Crystal & Symmetry & Theory & Remark & Mean electron mass [electron masses] \\
\hline
lithium hexafluorosilicate (Li$_2$SiF$_6$) & P-31m & PBEsol & - & 0.70 \\
SrSe$_4$ & C2/c & PBEsol & - & 0.25 \\
CaAg2Se2 & P-3m1 & PBEsol & - & 0.08 \\
Ir4Bi3SbP4 & P1 & HSE06 & - & 0.37 \\
In$_5$AlP$_4$As$_2$ & P3m1 & LDA & doubtful: the gap is so narrow that the bands may be inverted & 0.03 \\
MgIn$_2$Se$_2$Te$_2$ & C2 & PBEsol & - & 0.13 \\
WCdCa$_{2}$O$_{6}$ & #146 & LDA & - & 1.24 \\
ordered Rb$_{0.5}$K$_{1.5}$S & P-4m2 & PBEsol & - & 0.35 \\
CuAg$_2$C$_3$N$_3$Se$_3$ & Cm & PBEsol & - & 0.45 \\
KLaO$_2$ & R3m & PBEsol & - & 0.50 \\
NaZnP & P6$_3$/mmc & PBEsol & - & 0.13 \\
Mg$_2$LaZnP$_3$ & P6$_3$/mmc & PBEsol & - & 0.44 \\
Cs$_2$SCl$_4$Br$_2$ & I4/mmm & r2SCAN & - & 0.60 \\
CsSr$_2$F$_5$ & I4/mmm & WC & - & 0.51 \\
ordered AgHgPSe$_{3.5}$S$_{0.5}$ & P1 & rMS-RPBEl & - & 0.19 \\
Hf$_2$SnS$_4$Se$_2$ & Cm & HSE06+D3(BJ) & - & 0.42 \\